Computed values

## ZrSiO4 (I41/amd), Li on Si's site
r²SCAN results
no. of unpaired electrons for defect charge +2: 1
no. of unpaired electrons for defect charge +1: 0.0
no. of unpaired electrons for defect charge 0: 1
no. of unpaired electrons for defect charge -2: 1
no. of unpaired electrons for defect charge -3: 0.0